We ran GGA-PBEsol on MoGeNi (I4mm) (remark: doubtful: the cells may differ in a second way, such as a distortion that only some of them made, so their differences needn't come from the stated change) and found that its mean distance between the nickel site and the 10 closest atoms is 2.594 Å.